With HSE06 on r²SCAN geometries, we obtain for an In atom (bonded to 5 O; 2.62 Å from the defect) at interstitial H (charge +1; as a hydroxyl; nearest metals Zn at 2.4 Å, In at 2.5 Å, In at 2.6 Å, In at 2.7 Å and In at 2.7 Å) in a-InGaZnO (In:Ga:Zn = 4:1:1) (remark: such values missed their lab check, which had only other elements; a learned potential made the glass; the sign means little, as η is near 1) a quadrupole coupling constant C_Q of ¹¹⁵In of 205 MHz.